Computed values

Within HSE06 (relaxed in HSE06), one H substituting for O in amorphous In-Al-Zn oxide (In:Al:Zn = 3:1:2) (EF − E_CBM = 0, vs. ½O2 and ½H2) (remark: a learned potential made the glass; not checked against measurements; some of its traps are shallow in r2SCAN, and may ionise in a larger cell; at some sites another trap is over 1 eV lower) is found to have a standard deviation over sites of the formation energy (charge -1) of 0.66 eV.